yttrium indium sulfide YInS2 [P6_3/mmc]; HSE06; calculated least direct gap: 2.41 eV